Calculated properties

RPBE at r²SCAN's lattice gives a defect pair of a N-on-O substitution and a H interstitial defect in rutile tin dioxide in P4$_{2}$/mnm (Cs geometry, charge q = 0) a H-N bond distance at the defect site of 1.030 angstrom and a H···O distance from the defect H atom to the nearest acceptor it points toward of 2.029 angstrom.